* rhombohedral Fe3Pd (R-3m): r2SCAN net magnetic moment 2.26 μB per atom
* orthorhombic MgNi11 (Immm): r2SCAN net magnetic moment 0.61 μB per atom
* Rb2Sr4PbBi2 (I4/mmm): r2SCAN net magnetic moment 0.00 μB per atom
* rhombohedral Ba2Cd9Zn8 (R-3m): r2SCAN net magnetic moment 0.00 μB per atom
* BF3 (Cmcm): optB86b-vdW net magnetic moment 0.00 μB per atom
* orthorhombic LiAsF6·H2O (Imma): r2SCAN+rVV10 net magnetic moment 0.00 μB per atom
* CsPd2Sb2 (I4/mmm): r2SCAN+rVV10 net magnetic moment 0.00 μB per atom
* LiCoF4 (Cc): r2SCAN+U net magnetic moment 0.00 μB per atom
* CaGdAlO4 (I4mm): PBE net magnetic moment 0.00 μB per atom
* rhombohedral Ba2MnTcO6 (R3m): r2SCAN+U net magnetic moment 0.00 μB per atom
* LiTmO2 (I41/amd): HSE06 (remark: 4f moments left out) net magnetic moment 0.00 μB per atom
* orthorhombic EuICl (Pnma): r2SCAN+rVV10 net magnetic moment 2.33 μB per atom
* β-ZrSi: r2SCAN net magnetic moment 0.00 μB per atom
* cubic CoSe2: PBE net magnetic moment 0.29 μB per atom
* orthorhombic Cs2LuCl5 (Cmcm): PBE net magnetic moment 0.00 μB per atom
* triclinic Na4NiO4 (P-1): r2SCAN net magnetic moment 0.22 μB per atom